Computed values

| Formula | Space group | System | Theory | Result |
|---|---|---|---|---|
| Ga$_2$MgSrZn | I$\bar{4}$m2, #119 | (100) slab, 8.7 Å slab | r²SCAN | DOS within ~0.2 eV of E$_F$ 0.482 states/eV per atom |
| PdPtSb2 | P-3m1 | (10-10) surface, 3.6 Å film | r²SCAN | DOS within ~0.2 eV of E$_F$ 0.855 states/eV per atom |
| Ba2CaAu | R3m | (11-20) surface, 8.9 Å film | HISS | DOS within ~0.2 eV of E$_F$ 0.992 states/eV per atom |
| AuAl | Pnma | (010) surface, 5.3 Å film | r²SCAN+SOC | DOS within ~0.2 eV of E$_F$ 0.288 states/eV per atom |
| Al$_2$Ir$_3$Mo | P4/mmm, #123 | (110) slab, 10.2 Å slab | r²SCAN+SOC | DOS within ~0.2 eV of E$_F$ 0.567 states/eV per atom |
| La2CuZnSi2 | P-6m2 | (11-20) surface, 8.3 Å film | r²SCAN+SOC | DOS within ~0.2 eV of E$_F$ 0.688 states/eV per atom |
| MoCuAl4 | P4/mmm | - | HSE | DOS within ~0.2 eV of E$_F$ 0.382 states/eV per atom |
| SSiY$_2$ | I4$_1$/amd, #141 | (101) slab, 10.1 Å slab | GGA-PBEsol | DOS within ~0.2 eV of E$_F$ 0.345 states/eV per atom |
| 1T-PdSe2 | P-3m1 | (11-20) surface, 3.8 Å film | r²SCAN+rVV10 | DOS within ~0.2 eV of E$_F$ 0.441 states/eV per atom |
| C$_3$Hf$_2$Zr$_2$ | P$\bar{1}$, #2 | (001) slab, 16.8 Å slab | r²SCAN | DOS within ~0.2 eV of E$_F$ 0.503 states/eV per atom |
| marcasite-type NiSe$_2$ | Pnnm, #58 | (100) slab, 7.3 Å slab | LDA | DOS within ~0.2 eV of E$_F$ 0.774 states/eV per atom |
| Co$_4$Pt$_3$ | I4/mmm, #139 | (100) slab, 6.6 Å slab | r²SCAN | DOS within ~0.2 eV of E$_F$ 0.858 states/eV per atom; spin polarisation of the electronic states near the Fermi level -58.55 %; largest local magnetic moment (spin contribution) 2.186 Bohr magnetons |